With HSE06-D3(BJ)//r2SCAN+rVV10, we obtain for the etch step (*O)3SiF + H2O(g) → (*O)2SiF(OH) + *OH (H2O breaking the Si-O back bond) on amorphous SiO<sub>2</sub> (4.1 OH/nm²) (four-coordinate silicon site, initial bond distances 1.59 Å to fluorine and 1.60, 1.63 and 1.63 Å to oxygen, 1.45 nm² cell) (remark: not checked against measurements; one patch of a glass that a learned potential made; one site of one small amorphous model; the reference surface relaxed to a lower form; the surface is metastable, as it has a lower form) an E<sub>ads</sub> before reaction (negative = bound) of -0.71 eV, a reaction energy ΔE<sub>r</sub> from the isolated reactants to the product of -1.14 eV and a best-site reaction energy, ΔE<sub>r</sub>, with the separated reactants as the zero of energy of -1.19 eV. With optB88-vdW//rev-vdW-DF2, we obtain for the reaction Pt(CH3)3(Cp)* → Pt(CH2)(CH3)2(Cp)* + H* on Si-terminated PtSi(011) (axes b < a < c) (remark: the same calculation in rev-vdW-DF2 missed its lab check) an activation barrier relative to the adsorbed reactant of 1.19 eV and a transition-state level on the energy profile, with the gas-phase reactant as zero of 0.28 eV. With r2SCAN meta-GGA, we obtain for an O atom (bonded to 1 In, 1 Ga and 1 Zn; 3.30 Å from the defect) at an O vacancy holding two H (charge +2; as one H on metal and a hydroxyl; the missing O was bonded to 2 In and 1 Ga; nearest metals Ga at 1.8 Å, In at 2.1 Å, In at 3.0 Å, Ga at 3.7 Å and Ga at 3.7 Å) in non-crystalline InGaZnO<sub>4</sub> (remark: such values missed their lab check; a learned potential made the glass) an electric quadrupole coupling constant C_Q of the O-17 nucleus of 4.89 MHz and a η<sub>Q</sub> of 0.60. Calculations on Au substituting for Te in free-standing monolayer 2H-MoTe<sub>2</sub> with rev-vdW-DF2 (remark: a lower bound, as the guest's own compounds aren't counted; not checked against measurements) yield an E<sub>form</sub> of the neutral defect, Mo-rich, Au reference: fcc bulk of 1.99 eV and an E<sub>form</sub> of the neutral defect, Te-rich, Au reference: fcc bulk of 2.25 eV. With PBEsol on rescaled r2SCAN geometries, we obtain for Al<sub>3</sub>Sc (scandium trialuminide) in Pm-3m (remark: not checked against measurements) an area-normalized bulk ballistic conductance G<sub>bal</sub>/A along [011] at room temperature of 0.576 ×10¹⁵ S/m². With HSE06 hybrid DFT, we obtain for Pd on Si's site next to interstitial H in diamond cubic Si in Fd-3m (charge 0, spin 1/2, about C1 symmetry, nucleus: Si with 4 Si at 2.35 to 2.36 Å, 3.85 Å from the atom with the most spin) (remark: the isotropic part lacks core polarization) a ²⁹Si principal hyperfine coupling constant (smallest in magnitude) of -16.1 MHz, a median-magnitude eigenvalue of A(²⁹Si) of -16.5 MHz and a ²⁹Si HF tensor principal value A<sub>ii</sub> (largest in magnitude) of -27.2 MHz. Calculations on the Pt(001)/P4mm-PbTiO<sub>3</sub>(001)/Pt(001) junction in short circuit (17 cation planes thick, ending in TiO2, fcc Pt strained to fit the film, abrupt single-domain model, with Nb in place of all the outermost cations at its top interface, at the top electrode) with PBEsol with a finer k-mesh on r2SCAN+rVV10 geometries (remark: the same calculation in r2SCAN+rVV10 missed its lab check; a band edge may be pinned at the Fermi level; includes any change in the interface's bonding) yield a Φ<sub>n</sub>(P away from electrode) − Φ<sub>n</sub>(P toward electrode) of -0.25 eV. Calculations on C<sub>B</sub> in c-boron nitride (charge +1, atom: B with 4 N at 1.55 to 1.60 Å, 2.6 Å from the defect) with PBEsol ΔSCF on r2SCAN geometries (remark: such values missed their lab check, which had only other elements) yield a B 1s core-level shift relative to the perfect crystal of 0.80 eV. With r2SCAN with spin–orbit coupling + Boltzmann transport with a constant mean free path, we obtain for CaP<sub>2</sub>Ru<sub>2</sub> in I4/mmm (after r2SCAN structural relaxation) (remark: the same calculation in r2SCAN missed its lab check) a low-field ordinary Hall constant at 295 K for a field applied along the a direction (positive if hole-like) of 2.31 ×10⁻¹⁰ m³/C, a R<sub>H</sub> (ordinary, B → 0, B ∥ c, T = 295 K, negative if electron-like) of -3.52 ×10⁻¹⁰ m³/C and an ordinary Hall coefficient R<sub>0</sub> in the weak-field limit at 295 K, averaged over directions (negative for electron-like carriers) of 0.365 ×10⁻¹⁰ m³/C. With RPBE, we obtain for substitutional vanadium on the Mo site in MoSi<sub>2</sub> (molybdenum disilicide) in I4/mmm (remark: not checked against measurements) a formation energy relative to the most stable V site in the extreme Mo-rich limit, where a native defect has zero formation energy of 1.73 eV, a formation energy relative to the most stable V site in the extreme Si-rich limit, where a native defect has zero formation energy of 0.00 eV and an E<sub>f</sub> − E<sub>f</sub>,min for V sites at mid-range chemical potentials of 0.00 eV. With ωB97X-D3(BJ), we obtain for gaseous TaF2⁻ (triplet, anion of: tantalum difluoride) (remark: a ground state's spin is unsure) a Ta Hirshfeld charge of -0.35 e, a partial charge per F atom (Hirshfeld) of -0.33 e, an unpaired spin population on tantalum from Hirshfeld analysis of 2.00 and a Hirshfeld ρ<sub>s</sub> per F atom of 0.00. Calculations on Bi<sub>C</sub> in cubic diamond (carbon) (1E20 defects/cc, defect charge +1, free-carrier scattering off) with PBEsol (partly with r2SCAN force constants) + T-matrix and Boltzmann transport (remark: the same calculation in r2SCAN missed its lab check on dopants that give free carriers; from a small supercell, whose images affect the defect strongly) yield a mean phonon-defect scattering rate at 4 THz (force-constant perturbation only) of 0.26 ns⁻¹, a mean phonon-defect scattering rate at 6 THz (force-constant perturbation only) of 1.4 ns⁻¹, a mean phonon-defect scattering rate at 8 THz (force-constant perturbation only) of 5.2 ns⁻¹, a mean phonon-defect scattering rate at 12 THz (force-constant perturbation only) of 52 ns⁻¹, a mean phonon-defect scattering rate at 16 THz (force-constant perturbation only) of 180 ns⁻¹ and a mean phonon-defect scattering rate at 24 THz (force-constant perturbation only) of 95 ns⁻¹.